Simulation summary

hydroxylated (101) face of α-cristobalite SiO$_2$ with 4.9 OH nm⁻² present as single silanols, band of the bend of OH bonded to Ge (one mode per cell) at the reacting site before the step Ge-O-H* + HfCl4 → Ge-O-HfCl3* + HCl (earlier: GeCl4 binds at O-H and loses Cl as HCl, then H2O replaces the grafted group's Cl with OH, releasing HCl (three times)), 1.6 nm² cell; rev-vdW-DF2 (remark: not checked against measurements); infrared band strength per cell for out-of-plane polarisation: 3.0 km/mol